DFT results

optB88-vdW on rev-vdW-DF2 geometries predicts that an ordered monolayer of the carboxylic acid C5H10O2 (R-COOH → RCOO* + ½ H2, R = butyl) on bare (100) surface of TiC (surface density 4.29 molecules per nm², 2 in each cell) (remark: this kind of calculation missed its lab check; such changes were mostly too negative; noisy by about 0.05 eV) has an overlayer-induced change in work function ΔW of -0.35 eV. r2SCAN gives diffusion of the pair of substitutional Cu and a vacancy on Si sites along the (114)[1-10] symmetric tilt grain boundary in C11b MoSi2 (remark: not checked against measurements) an E_m along [1-10] of 1.69 eV, an E_m along [22-1] of 3.89 eV, a lowest-direction migration energy relative to bulk of 1.10 eV and a migration barrier in the easiest direction minus the bulk's, plus the segregation energy of -2.66 eV. HSE06 predicts that carbon in place of silicon close to where SiO2 meets the polar surfaces of the 4H polytype of SiC (interface 2 between 4H-SiC (C face, (000-1)) and amorphous SiO2, 1.3 Å into the SiO2, 4 O nearest neighbours) (remark: one site in one model) has an integrated spin density in charge state +2 of 0.00 Bohr magnetons, a d_min of the C atom (bond to O, q = +2) of 1.272 Å and an intrinsic atomic orbital (IAO) partial charge of C in charge state +2 of 0.80 e. ωB97M-V//r²SCAN+rVV10 gives the etch step *Hf + *OH + HF(g) + HF(g) → *Hf-F + HF(g) + H2O(g) (HF turning OH into H2O, with a second HF as the proton's relay) on surface-hydroxylated m-HfO2(-111), θ(terminal OH) = 2.3 nm⁻², θ(bridging OH) = 2.3 nm⁻² (1.31 nm² surface cell) (remark: not checked against measurements; a better way to the gas may need less; no saddle was found) an overall activation energy with desorption included, taken as the largest climb from any state to a later one of 2.40 eV.